At the r2SCAN+D3(BJ) level, a neutral molybdenum interstitial in Mo3ReS6Se2 [Cm] (supercell of 24 atoms) (remark: doubtful: the cells may differ in a second way, such as a distortion that only some of them made, so their differences needn't come from the stated change) shows a density of states within about 0.4 eV of the Fermi level of 0.330 states/eV per atom.